First-principles data

Q: What does r2SCAN+U give for Li2CoO3 (space group C2/m)?
A: The maximum local spin magnetic moment μ_spin within a sphere is 0.93 Bohr magnetons.

Q: What does r2SCAN give for MoCrIr2 (space group I4/mmm, no. 139)?
A: The maximum local spin magnetic moment μ_spin within a sphere is 2.30 Bohr magnetons.

Q: What does r2SCAN give for Mn (space group Im-3m)?
A: The maximum local spin magnetic moment μ_spin within a sphere is 3.83 Bohr magnetons.
Measurements on Mn (α, I-43m) find an ordered moment of 0.5 μB (for Mn, neutron diffraction).

Task: estimate the r2SCAN result for ScCoZn2 (space group Cmcm, no. 63).
Answer: maximum local spin magnetic moment μ_spin within a sphere 1.21 Bohr magnetons

Q: What does r2SCAN+rVV10 give for GdZnInTe3 (space group Cmcm, no. 63)?
A: The maximum local spin magnetic moment μ_spin within a sphere is 7.03 Bohr magnetons and the min E(other magnetic orders) − min E(altermagnetic orders) is -0.3 meV per magnetic atom.

Q: What does r2SCAN give for ZrMn2Al10 (space group Cmcm, no. 63)?
A: The maximum local spin magnetic moment μ_spin within a sphere is 2.13 Bohr magnetons and the min E(other magnetic orders) − min E(altermagnetic orders) is -32 meV per magnetic atom.

Task: estimate the r2SCAN result for Mn5Ga6 (space group C2/m, no. 12).
Answer: maximum local spin magnetic moment μ_spin within a sphere 3.54 Bohr magnetons

Task: estimate the r2SCAN+U result for Mn2Sn3O8 (space group C2/m, no. 12).
Answer: maximum local spin magnetic moment μ_spin within a sphere 4.14 Bohr magnetons

Task: estimate the r2SCAN result for BaRhO2 (space group Cmcm).
Answer: maximum local spin magnetic moment μ_spin within a sphere 0.22 Bohr magnetons

Task: estimate the r2SCAN+U result for Co2(SO4)3 (space group Pbcn, no. 60).
Answer: maximum local spin magnetic moment μ_spin within a sphere 3.05 Bohr magnetons and min E(other magnetic orders) − min E(altermagnetic orders) -3.8 meV per magnetic atom

Task: estimate the r2SCAN result for TiBi (space group P63/mmc, no. 194).
Answer: maximum local spin magnetic moment μ_spin within a sphere 0.63 Bohr magnetons and min E(other magnetic orders) − min E(altermagnetic orders) -5.7 meV per magnetic atom

Task: estimate the r2SCAN result for Y3BeCrS7 (space group P63, no. 173).
Answer: maximum local spin magnetic moment μ_spin within a sphere 2.63 Bohr magnetons, mean spin-splitting energy over the uppermost 1 eV of the occupied bands 0.015 eV, mean spin-splitting energy over the first 1 eV of the unoccupied bands 0.019 eV and min E(other magnetic orders) − min E(altermagnetic orders) 0.0 meV per magnetic atom

Q: What does r2SCAN give for Cd2Ru2O7 (space group Fd-3m, no. 227)?
A: The maximum local spin magnetic moment μ_spin within a sphere is 1.34 Bohr magnetons and the min E(other magnetic orders) − min E(altermagnetic orders) is -12 meV per magnetic atom.

Task: estimate the r2SCAN result for Nb6Mo5Mn (space group Immm, no. 71).
Answer: maximum local spin magnetic moment μ_spin within a sphere 3.07 Bohr magnetons

Q: What does r2SCAN+rVV10 give for K3BiPu2Te6 (space group C2/m, no. 12)?
A: The maximum local spin magnetic moment μ_spin within a sphere is 4.97 Bohr magnetons.

Task: estimate the r2SCAN result for V2Co3Zn (space group P4/mmm, no. 123).
Answer: maximum local spin magnetic moment μ_spin within a sphere 1.56 Bohr magnetons